Computed values

CH₂C(O)CHCCH(a) → CH₂C(O)CHCC(a) + H(a) on RuAl(110)-Al/Ru
functional: harmonic transition-state theory on rev-vdW-DF2
remark: this method missed its lab check on barriers
log₁₀ of the forward rate constant kf (s⁻¹) at 200 °C: 8.7
log₁₀ of the forward rate constant kf (s⁻¹) at 300 °C: 9.5
log₁₀ of the forward rate constant kf (s⁻¹) at 400 °C: 10.0
log10 of the reverse reaction rate per site in s⁻¹ at unit coverages and 300 °C: 7.4

the reaction HCOOH* → CHOH* + O* on Ru(10-15) precovered with 0.6 cymene per nm², 1.69 nm² cell, cymene: p-cymene
functional: harmonic transition-state theory on r²SCAN+rVV10//rev-vdW-DF2
remark: the same calculation in rev-vdW-DF2 missed its lab check on clean surfaces' barriers; an adsorbed state may be short-lived; the barrier may be far too high, as the path may not begin at the reactant's lowest pose; the search may have missed a lower arrangement of the layer
log₁₀ of the forward rate constant kf (s⁻¹) at 200 °C: 2.5
log₁₀ of the forward rate constant kf (s⁻¹) at 300 °C: 4.3
log₁₀ of the forward rate constant kf (s⁻¹) at 400 °C: 5.6

the reaction Rh(acac)(CO)2* → Rh(acac)(CO)* + CO* on Rh(111) precovered with 5.1 C2H5 per nm², 1.57 nm² cell, acac: acetylacetonate
functional: harmonic transition-state theory on r²SCAN+rVV10//rev-vdW-DF2
remark: the same calculation in rev-vdW-DF2 missed its lab check on clean surfaces' barriers; the slab's lower magnetic state isn't used; may be too fast, as any rise to the separated fragments isn't counted
log₁₀ of the forward rate constant kf (s⁻¹) at 200 °C: 10.1
log₁₀ of the forward rate constant kf (s⁻¹) at 300 °C: 10.6
log₁₀ of the forward rate constant kf (s⁻¹) at 400 °C: 11.0
log₁₀ of the reaction probability per gas-surface collision at 300 °C, without blocking by the layer: 0.0

the reaction Ti(N(CH3)2)2Cl2* + H* → Ti(N(CH3)2)Cl2* + HN(CH3)2* on Si-terminated C49-TiSi2(021) (axes a < c < b)
functional: harmonic transition-state theory on rev-vdW-DF2
remark: this method missed its lab check on barriers
log10 of the site-normalized forward rate constant in s⁻¹ at unit coverages, 200 °C: -5.6
log10 of the site-normalized forward rate constant in s⁻¹ at unit coverages, 300 °C: -2.3
log10 of the site-normalized forward rate constant in s⁻¹ at unit coverages, 400 °C: 0.1
log10 of the reverse reaction rate per site in s⁻¹ at unit coverages and 300 °C: -1.2